Task: estimate the ωB97M-V//ωB97X-D3(BJ) result for gaseous MoCp(OMe)⁺ (quartet, cation of: (cyclopentadienyl)(methoxo)molybdenum) (remark: the doublet is spin-contaminated, so the true gap may differ much).
Answer: electronic energy of the doublet relative to the quartet 0.41 eV

Task: estimate the ωB97M-V//ωB97X-D3(BJ) result for gaseous MoCl4(PMe3)⁻ (quartet, anion of: tetrachloro(trimethylphosphine)molybdenum) (remark: the doublet is spin-contaminated, so the true gap may differ much).
Answer: electronic energy of the doublet relative to the quartet 0.53 eV

Task: estimate the B2GP-PLYP-D3(BJ)//ωB97X-D3(BJ) result for gaseous RuH2Cl2⁺ (quartet, rearranged, cation of: dichlorodihydridoruthenium).
Answer: electronic energy of the doublet relative to the quartet 0.59 eV

Task: estimate the PBE0-D3(BJ)//ωB97X-D3(BJ) result for gaseous MoCl2(CO)⁺ (quartet, cation of: carbonyldichloromolybdenum) (remark: the doublet is spin-contaminated, so the true gap may differ much).
Answer: electronic energy of the doublet relative to the quartet 0.33 eV